Calculated properties

DFT (r2SCAN) predicts that Ba1 Co2 In9 in P6/mmm has an average Bader charge of Ba of 1.28 e, an average Bader charge of Co of -0.55 e and an average Bader charge of In of -0.02 e.
DFT (r2SCAN) predicts that strontium carbonate (SrCO$_{3}$) in C2/m has an average Bader charge of Sr of 1.70 e, an average Bader charge of C of 2.35 e and an average Bader charge of O of -1.35 e.
DFT (r2SCAN) gives lead(IV) sulfide (PbS$_{2}$) in I4/mcm an average Bader charge of Pb of 1.09 e and an average Bader charge of S of -0.54 e.
DFT (r2SCAN) predicts that C1 Co2 Ge1 Sn1 Y2 in Cm has an average Bader charge of Y of 1.71 e, an average Bader charge of Co of -0.18 e, an average Bader charge of Sn of -0.76 e, an average Bader charge of Ge of -0.90 e and an average Bader charge of C of -1.39 e.
DFT (r2SCAN) predicts that LiY6In5 in Cmmm has an average Bader charge of Li of 0.83 e, an average Bader charge of Y of 1.37 e and an average Bader charge of In of -1.81 e.
DFT (r2SCAN) predicts that Mg1 Ni1 Ti1 Zn1 in F-43m has an average Bader charge of Mg of 1.57 e, an average Bader charge of Ti of 1.21 e, an average Bader charge of Ni of -1.65 e and an average Bader charge of Zn of -1.12 e.
DFT (r2SCAN) gives O12 Pb1 Sc2 Se4 in P1 an average Bader charge of Pb of 1.53 e, an average Bader charge of Sc of 2.17 e, an average Bader charge of Se of 2.09 e and an average Bader charge of O of -1.19 e.
DFT (r2SCAN) gives Y2CoZn2 in C2/m an average Bader charge of Y of 1.51 e, an average Bader charge of Co of -1.14 e and an average Bader charge of Zn of -0.94 e.
r2SCAN+rVV10 predicts that Cl4 Mo3 S7 in P2$_{1}$/c has an average Bader charge of Mo of 1.43 e, an average Bader charge of S of -0.28 e and an average Bader charge of Cl of -0.58 e.
r2SCAN+rVV10 gives Be1 Cs1 Sb1 Te3 in P2$_{1}$/m an average Bader charge of Cs of 0.77 e, an average Bader charge of Be of 1.53 e, an average Bader charge of Sb of 0.72 e and an average Bader charge of Te of -1.01 e.
DFT (r2SCAN) predicts that Mo8 Nb3 Ta1 in Immm has an average Bader charge of Ta of 0.52 e, an average Bader charge of Nb of 0.63 e and an average Bader charge of Mo of -0.30 e.
r2SCAN+U predicts that Mn2Fe3Ti(PO4)6 in P1 has an average Bader charge of Mn of 1.78 e, an average Bader charge of Fe of 2.06 e, an average Bader charge of Ti of 2.49 e, an average Bader charge of P of 3.90 e and an average Bader charge of O of -1.48 e.
DFT (r2SCAN) predicts that Ir1 N3 Sr3 in P6$_{3}$/m has an average Bader charge of Sr of 1.40 e, an average Bader charge of Ir of 0.37 e and an average Bader charge of N of -1.51 e.
DFT (r2SCAN) gives Al1 Mg2 Pd8 in C2/m an average Bader charge of Mg of 1.59 e, an average Bader charge of Pd of -0.62 e and an average Bader charge of Al of 1.76 e.
DFT (r2SCAN) predicts that Cu1 Pd2 Zn5 in I4/mmm has an average Bader charge of Pd of -0.55 e, an average Bader charge of Cu of -0.16 e and an average Bader charge of Zn of 0.25 e.
DFT (r2SCAN) gives Sc5 Se2 Si2 in Cmce an average Bader charge of Sc of 1.43 e, an average Bader charge of Si of -2.00 e and an average Bader charge of Se of -1.58 e.
r2SCAN+rVV10 gives C$_{20}$H$_{8}$O$_{6}$ in I4$_{1}$md an average Bader charge of C of 0.29 e, an average Bader charge of H of 0.12 e and an average Bader charge of O of -1.13 e.
DFT (r2SCAN) gives Pd3 V13 in Amm2 an average Bader charge of V of 0.30 e and an average Bader charge of Pd of -1.28 e.
DFT (r2SCAN) gives B1 Hf5 In3 in P6$_{3}$/mcm an average Bader charge of Hf of 1.24 e, an average Bader charge of In of -1.41 e and an average Bader charge of B of -1.97 e.
r2SCAN+rVV10 gives KAmSiSe4 in P21 an average Bader charge of K of 0.84 e, an average Bader charge of Am of 1.70 e, an average Bader charge of Si of 2.26 e and an average Bader charge of Se of -1.20 e.
DFT (r2SCAN) predicts that TiCr2B4 in Immm has an average Bader charge of Ti of 1.54 e, an average Bader charge of Cr of 0.88 e and an average Bader charge of B of -0.82 e.
r2SCAN+rVV10 gives Au1 Br3 Cs8 in R-3m an average Bader charge of Cs of 0.54 e, an average Bader charge of Au of -0.99 e and an average Bader charge of Br of -0.88 e.
r2SCAN+rVV10 gives P5 Sb1 Y7 in Cmcm an average Bader charge of Y of 1.69 e, an average Bader charge of Sb of -1.94 e and an average Bader charge of P of -1.98 e.
r2SCAN+rVV10 predicts that SrScBi3 in Pbcm has an average Bader charge of Sr of 1.38 e, an average Bader charge of Sc of 1.46 e and an average Bader charge of Bi of -0.95 e.